Computed values

[GGA-PBEsol] Sn₂HfGeN₄ (Cm), +3% uniaxial strain along [010], other dimensions held: lowest optical phonon at the zone centre (negative if imaginary) = 74.24 cm⁻¹, mean electronic relative permittivity = 9.570, long-wavelength refractive index (mean over directions) = 3.094
[B3PW91] wurtzite CdS, +2% uniaxial strain along [0001], other dimensions held: calculated band gap = 2.42 eV [expt.: unstrained CdS (P63mc): band gap 2.42 eV (bulk)]
[HISS] NaBZrO₄ (I4̄) (remark: without LO-TO splitting): top optical phonon = 970 cm⁻¹
[r²SCAN+D4] KHCl₂ (I4/mcm): energy of formation = -1.48 eV per atom
[PBEsol+DMFT] BaPdSn (P6₃/mmc): largest lasting moment of a d shell in the paramagnet = 0.014 μB, largest instantaneous moment of a d shell = 0.581 μB, mass enhancement of the quasiparticles = 1.004
[mBEEF] Ni₄AlGe₃ (Im3̄m): density of states within about 0.2 eV of the Fermi level = 0.369 states/eV per atom
[GGA-PBEsol] MgCdZn₂S₄ (P4̄2m): elastic constant C13 = 58.74 GPa, elastic constant C33 = 92.59 GPa, elastic constant C44 = 33.12 GPa, Poisson's ratio (Hill average) = 0.341, longitudinal speed of sound in a polycrystal = 5.104 km/s, transverse speed of sound in a polycrystal = 2.506 km/s
[GGA-PBEsol] MgInAlO4 (R3m) (remark: without LO-TO splitting): top optical phonon = 704 cm⁻¹
[r²SCAN] Ag₃BiTe₄ (C2/m): density of states within about 0.2 eV of the Fermi level = 0.366 states/eV per atom
[HSE03] MgZn₂SeTe₂ (P3m1): calculated smallest direct gap = 1.511 eV
[rVV10] SbAs3O4F4 (P1): volume = 16.8 Å³ per atom
[GGA-PBEsol] CaSn₂Se₃ (Immm), +0.75% shear strain between [001] and [010] (remark: without LO-TO splitting): top optical phonon = 186 cm⁻¹
[r²SCAN+D4] BaAu₃Si (I4mm): density of states within about 0.2 eV of the Fermi level = 0.420 states/eV per atom
[SevenNet-l3i5 (machine-learned potential)] Ca₄PbO₅ (I4), on the lattice of Sr4PbO5: lowest optical phonon at the zone centre (negative if imaginary) = -40.06 cm⁻¹
[GGA-PBEsol] In₂AlP₃ (P3̄m1): resistivity times mean free path, ρλ (along c) = 10.88 10⁻¹⁶ Ω m²
[PET-MAD-S 1.6 (machine-learned potential)] La₂GeCN₄F₂ (C2/m): energy of formation = -1.61 eV per atom
[LDA] Pt₇Ni (Fm3̄m): density of states within about 0.2 eV of the Fermi level = 1.767 states/eV per atom, spin polarisation near the Fermi level = -23.48 %, largest spin moment on one atom = 0.822 μB
[r²SCAN] Ag₂TlBiCl₆ (R3), +2% biaxial strain in the (0001) plane: lattice constant a = 7.299 Å, lattice constant c = 18.60 Å, density = 4.886 g/cm³, mean distance to the nearest neighbour = 2.727 Å, shortest distance from Cl to its first shell of neighbours = 2.660 Å, longest distance from Cl to its first shell of neighbours = 3.166 Å
[HSE06] Ba₃Mg₂As₄ (C2/m): calculated band gap = 0.24 eV
[HSE06] LaBiO₂Se (I4mm): calculated band gap = 2.23 eV
[PET-OMat-S (machine-learned potential)] chi-WCo₃, -2% uniaxial strain along [0001] (remark: without LO-TO splitting): top optical phonon = 321 cm⁻¹
[r²SCAN] NbTaMo₄ (Cmmm): energy of formation = -0.15 eV per atom
[WC] GeSiC2 (P-4m2): calculated band gap = 1.40 eV
[HSEsol] Ta₂Ge (I4/mmm), on the lattice of Ta2Sn (remark: without LO-TO splitting): top optical phonon = 159 cm⁻¹